Simulation summary

compound & space group & system & method & work function [eV] & measured \\
\hline
(103)-oriented Ga$_{5}$Ni$_{2}$Y surface & Immm, no. 71 & non-spin-polarized & r2SCAN meta-GGA & 4.3 & - \\
(102)-oriented IrY$_{4}$Te surface & Pnma, no. 62 & - & r2SCAN meta-GGA & 3.2 & - \\
(210)-oriented GaLa$_{3}$O surface & Pm$\bar{3}$m, no. 221 & - & r2SCAN+rVV10 & 2.8 & - \\
(012)-oriented Ag$_{3}$Hf surface & Pmmn, no. 59 & - & r2SCAN meta-GGA & 4.4 & - \\
(112)-oriented NiNb$_{4}$Ge surface & I422, no. 97 & non-spin-polarized & r2SCAN meta-GGA & 4.0 & - \\
(0001)-oriented Ti$_{4}$C$_{3}$Bi surface & R$\bar{3}$m, no. 166 & - & r2SCAN meta-GGA & 4.7 & - \\
(010)-oriented AlHf$_{3}$N surface & Cmcm, no. 63 & - & r2SCAN meta-GGA & 4.8 & - \\
(11$\bar{2}$4)-oriented hexagonal dinickel silicide surface & - & non-spin-polarized & DFT (PBEsol) & 5.0 & Ni2Si (Pnma): work function = 4.94 eV \\
Co8N & Fm-3m & (111) surface & r2SCAN meta-GGA & 5.2 & - \\
(01$\bar{1}$2)-oriented Ga$_{2}$CuSc$_{3}$ surface & P$\bar{3}$m1, no. 164 & - & r2SCAN meta-GGA & 3.4 & - \\
(001)-oriented NbTi$_{4}$C$_{4}$ surface & C2/m, no. 12 & - & r2SCAN meta-GGA & 3.1 & - \\
(20$\bar{2}$1)-oriented Zr$_{6}$N surface & P$\bar{3}$1m, no. 162 & - & r2SCAN meta-GGA & 3.2 & - \\